Task: estimate the PET-OMat-S+D3(BJ) (machine-learned potential) result for a Ge-on-In substitution (GeIn) (site 1 of 5) in In₅GaPSb₅ (Cm, monoclinic) (1-in-15 replacement).
Answer: substitutional energy 0.65 eV

Q: What does PBEsol give for Mg3Sc4Ru (P4/mmm)?
A: The incompressibility is 61 GPa.

Q: What does r2SCAN give for a Bi-on-Ba substitution (BiBa) (10-fold site) in barium iridium trioxide (C2/c, monoclinic) (1-in-6 replacement)?
A: The lattice constant a is 5.735 angstrom, the b-axis lattice constant is 9.923 angstrom, the lattice parameter c is 14.32 angstrom, the average distance from the dopant site to its 10 nearest neighbors is 2.748 angstrom and the lattice volume change on a per-atom basis is -0.605 %.

Q: What does HSE06 give for a Hf-on-In substitution (HfIn) in NaCl-type indium monoarsenide (1-in-16 replacement) (remark: doubtful)?
A: The substitutional energy is -1.87 eV.